DFT results

hydroxylated anatase TiO2(001) surface (4.7 terminal OH/nm²), surface O atom (bonded to Ti, and to Ti of the adsorbate; accepting an H bond from O; level with the adsorbate-free surface's top heavy atom) beside the adsorbed product of the step O-Ti(NMe2)3* + OH → O-Ti(NMe2)2(OH)* + NMe2 (earlier: Ti(NMe2)4 binds at O-H and loses NMe2 as HNMe2), adsorption density 0.78 nm⁻²; PBEsol ΔSCF on r2SCAN+rVV10 geometries (remark: its lab check passed, but had no case like this; the real surface's full reconstruction is left out; the product may have lower forms); binding energy Eb of the oxygen 1s level with respect to the vacuum level of the surface without adsorbates (calibrated to one measured line) 535.70 eV; O 1s binding energy shift relative to the substrate peak 0.02 eV